First-principles data

rev-vdW-DF2 run on Ge in place of one Al atom in the top plane of the Al/Ir-terminated IrAl(110) surface (remark: this method missed its lab check on pure metals) finished: E_f(Ge_Al) with respect to solid Ge and Al = 0.62 eV, impurity segregation energy, E(this site) − E(same site type 4.4 Å deep) = -1.49 eV
PBEsol run on a stack of amorphous SiO2 between TiN(001) electrodes with 1.7 more O per nm², interface 1 (remark: one small model of the interface; the same calculation in HSE06 failed its lab check on electron barriers) finished: hole barrier height from the Fermi level to the oxide VBM = 3.44 eV
PBEsol run on lithium- and phosphorus-codoped wurtzite GaN, with 4.17% and 4.17% of cation sites occupied, respectively, zero stress, one Ga44Li2P2N48 special quasirandom structure (SQS) (remark: not checked against measurements) finished: longitudinal wave velocity along the c axis at constant electric displacement = 7.90 km/s
DLPNO-CCSD(T)/CBS//B3LYP-D4 plus ωB97M-V/SMD solvation run on Si–O bond scission in Si(OH)2F-OSiH3, a molecular model of SiO2, via acidic hydrolysis with H3O⁺ in water, 2 additional explicit water molecules, 1 M etchant, associative pathway, not the lowest path found (remark: this method missed its lab check; the vibrations don't confirm a saddle; probably too high, as the hydronium must stay beside the bond) finished: largest free energy barrier at 25 °C measured from the reactants or any preceding minimum = 89.0 kJ mol⁻¹
r2SCAN+rVV10 run on polar orthorhombic (Pca21) ZrO2, on a (111) polar-phase template at +1% epitaxial strain, each phase in its own minimum-energy orientation finished: mean atomic charge of Zr from Bader analysis = 2.69 e, mean atomic charge of O from Bader analysis = -1.35 e
HSE06 run on three-coordinate Si site (bonded to 2 Si and 1 O) close to the interface in the Si(001)/nitrided SiO2 IL/HfO2 stack, interface 4 (lower Si(001) face in contact with SiO2), 0.4 Å into the Si (remark: one site in one model; this method failed its lab check) finished: optical (vertical) transition level ε_opt(+1→0) above the valence band edge of Si = 0.69 eV, ionic relaxation energy in charge state 0 after a vertical transition from charge state +1 = 0.46 eV, mass-weighted atomic displacement on charge capture or emission, ΔQ (+1/0) = 3.1 amu^½ Å
harmonic transition-state theory on rev-vdW-DF2 run on conversion of surface-bound cyclo[CH(O)CHCHCHCHCH] to cyclo[CCHCH(O)CHCHCH] by O adatoms, with OH* as co-product, on Ru(10-15) (remark: this method missed its lab check on barriers) finished: log10 of the forward reaction rate per site in s⁻¹ at unit coverages and 200 °C = 1.4, log10 of the forward reaction rate per site in s⁻¹ at unit coverages and 300 °C = 3.4, log10 of the forward reaction rate per site in s⁻¹ at unit coverages and 400 °C = 4.9, log10 k_b (s⁻¹ per site, unit coverages) at 300 °C = 6.5
LDA on r2SCAN+rVV10 geometries run on a free-standing (101) film of 6 cation layers cut from tetragonal (P42/nmc) Hf0.5Zr0.5O2, indexed on a 3.6 × 3.6 × 5.2 Å cell, Hf and Zr in alternate planes, bare, doped with 1 Ti for Hf per 45 Å² cell, dopants in the outermost cation layer (remark: not checked against measurements; the doped film is only metastable) finished: E_sol vs. TiO2 (rutile, consumed) and HfO2 (monoclinic, released) = 0.357 eV per Ti, change in the vacuum level difference across the slab relative to the undoped slab (surface closer to the dopants minus surface farther away) = -0.20 eV
RPBE run on F-decorated Σ9 (114)[1-10] symmetric tilt grain boundary in bcc Mo, number of solute atoms per unit GB area = 1.19 nm⁻² (remark: the same calculation in r2SCAN missed its lab check) finished: minimum segregation energy over all sites, relative to the most stable bulk Mo site (negative if bound) = -2.52 eV
binary-encounter-Bethe (BEB) theory on Hartree-Fock orbitals with an ωB97M-V threshold run on gaseous BMe3(NMe3), name: trimethyl(trimethylamine)boron (remark: not checked against measurements) finished: Maxwellian electron-impact ionization rate coefficient at T_e = 2 eV = 4.9e-16 m³/s, Maxwellian electron-impact ionization rate coefficient at T_e = 3 eV = 3.9e-15 m³/s, Maxwellian electron-impact ionization rate coefficient at T_e = 5 eV = 2.7e-14 m³/s, Maxwellian electron-impact ionization rate coefficient at T_e = 10 eV = 1.4e-13 m³/s
HSE06-D3(BJ)//r2SCAN+rVV10 run on methylated amorphous SiO2 (a model of SiOCH), with 2.8 Si-CH3 and 1.4 OH per nm², reaction [C2H3O2]* + HfCl4 → Cl* + [C2H3O2]HfCl3 at a full inhibitor layer of acetic acid (bound by AcOH + OH* → C2H3O2* + H2O; 0.7 per nm²), 1.45 nm² cell (remark: not checked against measurements; one patch of a glass that a learned potential made; the slab may have a lower form) finished: energy of the transition state with respect to the separated reactants = 0.15 eV, activation barrier from the adsorbed state = 1.30 eV, E(adsorbed products) − E(separated reactants) = -0.56 eV, net reaction energy with reactants and products at infinite separation = 0.03 eV
B3LYP-D4/C-PCM with no outer waters run on aqueous [Ga(NCS)(H2O)5]²⁺, octahedral, singlet, ligand bound by 1 N; ligand, in any protonation state: thiocyanate finished: r(O–H) for the most positive H = 0.974 Å, zero-point energy = 359.9 kJ mol⁻¹, CN of Ga = 6
r2SCAN run on a-InGaZnO (In:Ga:Zn = 1:3:2), O atom (bonded to 2 Ga and 1 Zn; 3.95 Å from the defect) at an O vacancy holding one H (charge -1; as H on metal; the missing O was bonded to 3 Ga; nearest metals Ga at 1.4 Å, In at 2.1 Å, Zn at 2.4 Å, Ga at 3.3 Å and Ga at 3.4 Å) (remark: such values missed their lab check; a learned potential made the glass; metals trap two of the electrons, and in HSE06 such forms are almost never as stable as charge +1) finished: NQCC C_Q for ¹⁷O = 4.80 MHz, quadrupole asymmetry parameter η = 0.54
LAK on r2SCAN geometries run on a-InGaZnO (In:Ga:Zn = 5:1:3), O atom (bonded to 2 In and 2 Zn; 3.96 Å from the defect) at an O vacancy (charge +2; the missing O was bonded to 3 In and 1 Zn; nearest metals Zn at 2.1 Å, In at 2.5 Å, In at 2.8 Å, In at 2.9 Å and Zn at 3.2 Å) (remark: such values missed their lab check; a learned potential made the glass; includes a lasting rearrangement of the glass) finished: NQCC C_Q for ¹⁷O = 1.19 MHz
r2SCAN+rVV10 on rev-vdW-DF2 geometries run on bare Cu(100), ordered monolayer of the thiol C4H10S (R-SH → RS* + ½ H2, R = butyl), 4.51 molecules per nm², 2 per cell (remark: not checked against measurements) finished: work function of the unfunctionalized surface = 4.65 eV
r2SCAN-D4//PBE0-D3(BJ) run on gas-phase reaction WF5(OtBu) → WF5 + OtBu (remark: not checked against measurements) finished: reaction enthalpy for bond cleavage at 298 K = 410.5 kJ mol⁻¹